First-principles data

Crystal & System & Theory & Remark & ⁶⁷Zn quadrupole coupling constant (C_Q) [MHz] \\
\hline
amorphous Ga-Zn mixed oxide with a molar Ga-to-Zn ratio of 1:5 & Zn atom (bonded to 5 O; 3.25 Å from the defect) at interstitial H (charge -1; as H on metal; nearest metals Zn at 1.7 Å, Zn at 1.8 Å, Zn at 2.9 Å, Zn at 3.0 Å and Ga at 3.1 Å) & LAK on r2SCAN geometries & such values missed their lab check; a learned potential made the glass; usually not the lowest form at this charge & 20.7 \\